When a (001)-oriented surface of Sr₃SeTe₂ [Immm, orthorhombic] (13.8 Å thick film) is calculated with HSE06, the ionization energy is 4.8 eV.
When a (110)-oriented surface of Ta₅W₄ [I4/mmm, tetragonal] (13.7 Å thick film) is calculated with r2SCAN, the density of states within about 0.2 eV of the Fermi level is 0.827 states/eV per atom.